Ag6InSn (P4/mmm), neutral In vacancy, 32-atom cell, from the pure elements
functional: PBEsol
formation energy E_f: 1.10 eV

NiRhAs (P4/nmm), neutral As vacancy (V_As), 24-atom supercell, referenced to the pure elements
functional: LDA
remark: doubtful: it includes the strain energy of another functional's geometry
formation energy E_f: 4.10 eV

TiSi4C5 (R3m), neutral C vacancy (site 5 of 5), 40-atom cell, from the pure elements
functional: PBEsol
formation energy E_f: 3.35 eV

GeCr2SiTe6 (R3), neutral Te self-interstitial (Te_i), 30-atom supercell, referenced to the pure elements
functional: rVV10
formation energy E_f: 1.93 eV

Sn2S3Se (P-1), neutral S self-interstitial (S_i), 24-atom supercell, referenced to the pure elements
functional: PET-OMat-S+D3(BJ) (machine-learned potential)
formation energy E_f: 1.25 eV

PdPt3Si2 (C222), neutral Pt vacancy (V_Pt) (site 3 of 3), 24-atom supercell, referenced to the pure elements
functional: TPSS
remark: doubtful: it includes the strain energy of another functional's geometry
formation energy E_f: 2.20 eV

InCuSSe (Pmm2), neutral Cu vacancy (V_Cu), 32-atom supercell, referenced to the pure elements
functional: MS2
remark: doubtful: it includes the strain energy of another functional's geometry
formation energy E_f: 0.25 eV

Sc4MgZnS8 (F-43m), neutral Zn-on-Sc antisite, 28-atom cell, from the pure elements
functional: PET-OMat-S+D3(BJ) (machine-learned potential)
formation energy E_f: 4.80 eV

SnSi3Ge4 (Pmm2), neutral Sn-on-Ge antisite (next to 4 Si), 32-atom cell, from the pure elements
functional: PET-OMAD-S (machine-learned potential)
formation energy E_f: 0.30 eV

Zn3MgS2Se2 (P3m1), neutral Zn-on-Mg antisite (Zn_Mg), 32-atom supercell, referenced to the pure elements
functional: PBE+D3
remark: doubtful: it includes the strain energy of another functional's geometry
formation energy E_f: 1.29 eV

Zr6CN5 (P-3m1), neutral Zr vacancy (V_Zr) (site 2 of 3), 36-atom supercell, referenced to the pure elements
functional: PET-MAD-S 1.6 (machine-learned potential)
formation energy E_f: 3.14 eV

KLiTa2O6 (R3), neutral Li-on-Ta antisite (site 2 of 2), 30-atom cell, from the pure elements
functional: PET-OMat-S (machine-learned potential)
formation energy E_f: 11.18 eV

InGa3Sb4 (Amm2), neutral Sb vacancy (next to 4 Ga), 32-atom cell, from the pure elements
functional: PBE
formation energy E_f: 2.77 eV

rhombohedral Al4C3, neutral C-on-Al antisite (C_Al) (4-fold site), in-plane strain: -1.5% biaxial, plane: (0001), cell size: 28 atoms, μ_C at the C-rich limit
functional: SevenNet-l3i5 (machine-learned potential)
formation energy E_f: 4.19 eV

GaIn2YN4 (Cm), neutral Ga-on-Y antisite (Ga_Y), 32-atom supercell, referenced to the pure elements
functional: r2SCAN
formation energy E_f: 2.20 eV

Ga5AlP6 (P1), neutral P-on-Ga antisite (site 5 of 5), 24-atom cell, from the pure elements
functional: PBE
formation energy E_f: 2.59 eV

Si2CGe (R3m), neutral Ge-on-Si antisite (Ge_Si) (next to 1 C), 28-atom supercell, referenced to the pure elements
functional: PET-MAD-S 1.6 (machine-learned potential)
formation energy E_f: 0.50 eV

layered CoLiO2 (R-3m), neutral O vacancy (V_O), 28-atom supercell, referenced to the pure elements
functional: vdW-DF-C09
remark: doubtful: it includes the strain energy of another functional's geometry
formation energy E_f: 3.88 eV

Ti (P6/mmm), neutral interstitial H atom (H_i), 36-atom supercell, referenced to the pure elements
functional: r2SCAN
formation energy E_f: -0.55 eV

CaBa3H8 (Pm-3m), neutral H vacancy (V_H), 48-atom supercell, referenced to the pure elements
functional: r2SCAN
remark: doubtful: it includes the strain energy of another functional's geometry
formation energy E_f: 0.34 eV

rock salt ZrN, neutral N self-interstitial (N_i), 32-atom simulation cell, Zr-rich chemical potentials
functional: r2SCAN
remark: doubtful
formation energy E_f: 6.59 eV

HgMgSeTe (P3m1), neutral Se vacancy (V_Se), 36-atom supercell, referenced to the pure elements
functional: SevenNet-0 (machine-learned potential)
formation energy E_f: 1.73 eV

VSeO4 (P21/c), neutral Se vacancy, 48-atom cell, from the pure elements
functional: r2SCAN
formation energy E_f: 0.88 eV

Si5C (I-4m2), neutral Si vacancy (site 2 of 3), 54-atom cell, Si-rich
functional: PBEsol
formation energy E_f: 0.85 eV